Simulation summary

an O vacancy with added NH near the interface of amorphous SiO2 on amorphous InGaZnO4, 1.3 Å into the amorphous InGaZnO4 from interface 1 | DFT-HSE06 (remark: one site in one model; shallow levels aren't counted; the passivant doesn't stay bonded at the defect; the defect moves or rebonds away from this site; a more oxidized form may be more stable) | stable defect charge at EF − EV = 0, with EV that of a-InGaZnO4 6 e